## amorphous In-Zn oxide (In:Zn = 1:5), In atom (bonded to 5 O; 3.94 Å from the defect) at interstitial H (charge -1; as H on metal; nearest metals Zn at 1.6 Å, Zn at 1.8 Å, Zn at 2.2 Å, Zn at 3.3 Å and Zn at 3.3 Å)
DFT-r2SCAN results
remark: such values missed their lab check, which had only other elements; a learned potential made the glass; usually not the lowest form at this charge; includes a lasting rearrangement of the glass
C_Q (e²qQ/h) of ¹¹⁵In: 331 MHz
EFG tensor asymmetry: 0.65

## c-BN, antisite nitrogen on the boron sublattice ($\mathrm{N_{B}}$), charge +1, spin 1/2, about C3v symmetry, nucleus: N with 3 N at 1.46 Å, part of the defect, 2.03 Å from the atom with the most spin
r2SCAN on HSE06 geometries results
remark: in a test radical the isotropic part was over 25% off the all-electron value
isotropic hyperfine parameter A$_{iso}$ of ¹⁴N: 133 MHz
¹⁴N anisotropic hyperfine constant b (A∥ = a + 2b): 19.6 MHz

## ordered Hf$_{0.5}$Zr$_{0.5}$O$_2$ [Pc, No. 7], aluminum-gallium pair ($\mathrm{Al_{Hf}}$–$\mathrm{Ga_{Hf}}$), polar orthorhombic phase, Hf and Zr in alternate (001) planes, charge -1, spin 1/2, about C1 symmetry, nucleus: Zr with 7 O at 2.05 to 2.34 Å, 3.5 Å from the atom with the most spin
PBEsol on HSE06 geometries results
remark: this charge is never the stable one
quadrupole interaction constant eQV_zz/h for zirconium-91: -25.7 MHz
N↑ − N↓ in the atom's Voronoi cell: 0.000 electrons

## carbon substituting for oxygen together with added hydrogen near the amorphous HfO$_2$/amorphous In$_3$GaZn$_2$O$_8$ interface, a-In$_3$GaZn$_2$O$_8$ side of interface 1, d = 0.5 Å
DFT-r2SCAN results
remark: one site in one model; shallow levels aren't counted; the passivant doesn't stay bonded at the defect; the defect moves or rebonds away from this site
most stable charge state over the full E$_F$ range of the a-In$_3$GaZn$_2$O$_8$ bandgap: 7 e